Sc6Rh2Sn (Immm), neutral Sc vacancy, Sc-rich by DFT (r2SCAN) => formation energy 1.91 eV
ErNbN2 (P63/mmc), neutral N vacancy, N-rich by DFT (r2SCAN) => formation energy 4.49 eV